First-principles data

Compound	Symmetry	Method	Result
C₂₀H₁₈Br₄Cl₂I₂N₂O₂	P1̄	HSE	calculated energy gap 1.73 eV
Mg5Sn4Bi	P4/mmm	r²SCAN	number of electrons in occupied 6p states per Bi atom 3.9; occupied Bi 6p band center relative to the Fermi level -3.25 eV
Pd₂PtSe₆	C2/m	r2SCAN+rVV10	interband absorption onset energy 0.42 eV; fraction of incident sunlight absorbed by an opaque specimen 50 %; visible light transmission (VLT) through a 10 nm film 22 %; bandwidth of hyperbolic dispersion 0.00 eV; avg. Im ε_inter for λ from 800 to 2500 nm 14
ScTa₂Al₄	I4/mmm	r²SCAN	distance between nearest aluminum atoms 2.66 Å; distance between nearest tantalum atoms 2.71 Å; Sc–Al nearest-neighbor distance 2.89 Å